{"formula": "GeIn3SbSe7", "sg": "No. 156", "case": "under biaxial strain of -0.75% in the (0001) plane", "xc": "rVV10", "ε⊥ (normal to the (0001) plane) [%]": 0.848}
{"formula": "ordered AlP0.5Sb0.5", "sg": "No. 160", "case": "under biaxial strain of +1% in the (0001) plane", "xc": "GGA-PBE", "ε⊥ (normal to the (0001) plane) [%]": -0.485}
{"formula": "ordered Cd0.2Zn0.8S", "sg": "No. 156", "case": "under biaxial strain of -2% in the (0001) plane", "xc": "r²SCAN", "ε⊥ (normal to the (0001) plane) [%]": 1.257}
{"formula": "ordered Cs0.5Na0.5F", "sg": "No. 166", "case": "under biaxial strain of +1% in the (0001) plane", "xc": "GGA-PBE", "ε⊥ (normal to the (0001) plane) [%]": -0.686}
{"formula": "ordered In0.6Ga0.4P", "sg": "No. 160", "case": "under biaxial strain of -4.5% in the (0001) plane", "xc": "GGA-PBEsol", "ε⊥ (normal to the (0001) plane) [%]": 2.598}
{"formula": "Sn2CGe", "sg": "No. 186", "case": "under biaxial strain of +1% in the (0001) plane", "xc": "GGA-PBEsol", "ε⊥ (normal to the (0001) plane) [%]": -0.491}
{"formula": "ordered GaSe0.25S0.75", "sg": "No. 156", "case": "under biaxial strain of +1.5% in the (0001) plane", "xc": "PBE+D3(BJ)", "ε⊥ (normal to the (0001) plane) [%]": -0.833}
{"formula": "ordered GaAs0.875P0.125", "sg": "No. 156", "case": "under biaxial strain of -2.4% in the (0001) plane", "xc": "GGA-PBEsol", "ε⊥ (normal to the (0001) plane) [%]": 0.970}